First-principles data

compound	space group	system	method	result	experimental value
Cu4ZnS5	P3m1	-	r2SCAN	mass density 4.57 g/cc; signed distance to the hull of all other phases (positive above) 14 meV atom⁻¹; energy of cohesion 3.60 eV atom⁻¹; total density of states (TDOS) at E_F 0.40 per eV per atom	-
NaNbTe2	P63/mmc	-	r2SCAN	mass density 6.04 g/cc; signed distance to the hull of all other phases (positive above) 14 meV atom⁻¹; energy of cohesion 3.78 eV atom⁻¹	-
KInTe2	I4/mcm	-	r2SCAN+rVV10	mass density 5.01 g/cc; signed distance to the hull of all other phases (positive above) -93 meV atom⁻¹; energy of cohesion 3.03 eV atom⁻¹	-
PbCuOTe	P4/nmm	-	r2SCAN	mass density 7.70 g/cc; signed distance to the hull of all other phases (positive above) 14 meV atom⁻¹; energy of cohesion 3.62 eV atom⁻¹; total density of states (TDOS) at E_F 0.32 per eV per atom	-
antimony(III) oxyfluoride	P21/c	-	vdW-DF-cx	mass density 5.31 g/cc; signed distance to the hull of all other phases (positive above) 5 meV atom⁻¹	-
Mg3H4O	P-3m1	-	r2SCAN+rVV10	mass density 1.84 g/cc; signed distance to the hull of all other phases (positive above) 66 meV atom⁻¹; energy of cohesion 3.10 eV atom⁻¹	-
MoNS	P63/mmc	-	r2SCAN+rVV10	mass density 5.82 g/cc; signed distance to the hull of all other phases (positive above) 94 meV atom⁻¹; energy of cohesion 5.28 eV atom⁻¹	-
scandium aluminate	P-6m2	-	r2SCAN	mass density 3.84 g/cc; signed distance to the hull of all other phases (positive above) 54 meV atom⁻¹; energy of cohesion 6.76 eV atom⁻¹	ScAlO3 (perovskite, Pnma): density 4.28 g/cm³
MgCu2Ge	I41/amd	-	r2SCAN	mass density 6.12 g/cc; signed distance to the hull of all other phases (positive above) 28 meV atom⁻¹; energy of cohesion 3.48 eV atom⁻¹; total density of states (TDOS) at E_F 0.26 per eV per atom	-
LuAgMgTe3	R3m	-	r2SCAN	mass density 6.43 g/cc; signed distance to the hull of all other phases (positive above) 61 meV atom⁻¹; energy of cohesion 3.58 eV atom⁻¹	-
RhSbTe	P213	-	r2SCAN	mass density 8.73 g/cc; signed distance to the hull of all other phases (positive above) -59 meV atom⁻¹; energy of cohesion 3.97 eV atom⁻¹	RhSbTe (pyrite type): density 8.96 g/cm³ (298 K, X-ray density)
aluminum vanadate	Cmm2	-	r2SCAN	mass density 4.18 g/cc; signed distance to the hull of all other phases (positive above) 53 meV atom⁻¹; energy of cohesion 6.08 eV atom⁻¹	-
Li3Se4	P1	-	r2SCAN+rVV10	mass density 3.70 g/cc; signed distance to the hull of all other phases (positive above) 82 meV atom⁻¹; energy of cohesion 3.07 eV atom⁻¹	-
antifluorite Be2Si	-	spin polarisation off	r2SCAN	mass density 2.08 g/cc; energy of cohesion 3.84 eV atom⁻¹; total density of states (TDOS) at E_F 0.121 per eV per atom	-
MgAl3	P4/mmm	-	r2SCAN	mass density 2.52 g/cc; signed distance to the hull of all other phases (positive above) 29 meV atom⁻¹; energy of cohesion 3.10 eV atom⁻¹; total density of states (TDOS) at E_F 0.37 per eV per atom	-
BaMg2Sb2	P-3m1	-	r2SCAN	mass density 4.39 g/cc; signed distance to the hull of all other phases (positive above) -112 meV atom⁻¹; energy of cohesion 3.07 eV atom⁻¹	density 4.47 g/cm³ (Al2CaSi2 type, X-ray density)
LiPtSb	P63/mmc	-	r2SCAN	mass density 10.13 g/cc; signed distance to the hull of all other phases (positive above) 87 meV atom⁻¹; energy of cohesion 3.90 eV atom⁻¹; total density of states (TDOS) at E_F 0.31 per eV per atom	-
WFeSi	F-43m	-	r2SCAN	mass density 10.62 g/cc; signed distance to the hull of all other phases (positive above) 97 meV atom⁻¹; energy of cohesion 5.93 eV atom⁻¹	-
MgBi2	I4/mmm	-	optB86b-vdW	mass density 8.65 g/cc; total density of states (TDOS) at E_F 0.483 per eV per atom	-
MgSnP2	I-42d	-	r2SCAN+rVV10	mass density 3.43 g/cc; signed distance to the hull of all other phases (positive above) -4 meV atom⁻¹; energy of cohesion 3.50 eV atom⁻¹	-
TlBi(CO3)2	P21	-	rev-vdW-DF2	mass density 6.19 g/cc; signed distance to the hull of all other phases (positive above) -13 meV atom⁻¹	-
KNbTe2	P63/mmc	-	r2SCAN+rVV10	mass density 5.77 g/cc; signed distance to the hull of all other phases (positive above) 29 meV atom⁻¹; energy of cohesion 3.97 eV atom⁻¹	-
RbHg3Cd3GeAs3S12	R3	-	r2SCAN	mass density 4.70 g/cc; signed distance to the hull of all other phases (positive above) 42 meV atom⁻¹; energy of cohesion 2.78 eV atom⁻¹	-
Rb4Sr28Sn11Bi28	P23	-	r2SCAN+rVV10	mass density 5.98 g/cc; signed distance to the hull of all other phases (positive above) 87 meV atom⁻¹; energy of cohesion 3.13 eV atom⁻¹	-
CoMnO2	I-42d	-	r2SCAN+U	mass density 4.83 g/cc; signed distance to the hull of all other phases (positive above) 19 meV atom⁻¹	-
BaAs2O6	C2	-	r2SCAN+rVV10	mass density 4.86 g/cc; signed distance to the hull of all other phases (positive above) 114 meV atom⁻¹; energy of cohesion 4.69 eV atom⁻¹	-
Sc6CoTe2	P-62m	-	LDA	mass density 5.38 g/cc; signed distance to the hull of all other phases (positive above) -22 meV atom⁻¹; total density of states (TDOS) at E_F 1.32 per eV per atom	-
tantalum diselenide	C2/m	-	optB86b-vdW	mass density 8.62 g/cc; signed distance to the hull of all other phases (positive above) 10 meV atom⁻¹; total density of states (TDOS) at E_F 0.43 per eV per atom	TaSe2 (2H, P63/mmc): density 8.669 g/cm³
Be3GeP2S2	P-4m2	-	r2SCAN	mass density 2.93 g/cc; signed distance to the hull of all other phases (positive above) 30 meV atom⁻¹; energy of cohesion 4.25 eV atom⁻¹	-
BaBi6O	R-3m	-	r2SCAN	mass density 8.44 g/cc; energy of cohesion 2.97 eV atom⁻¹; total density of states (TDOS) at E_F 0.146 per eV per atom	-
Ti6PdAs	Pm-3	-	r2SCAN	mass density 6.12 g/cc; signed distance to the hull of all other phases (positive above) 70 meV atom⁻¹; energy of cohesion 4.84 eV atom⁻¹; total density of states (TDOS) at E_F 0.72 per eV per atom	-
iron germanium sulfide	P-42m	-	r2SCAN	mass density 3.62 g/cc; signed distance to the hull of all other phases (positive above) -7 meV atom⁻¹; energy of cohesion 4.07 eV atom⁻¹	-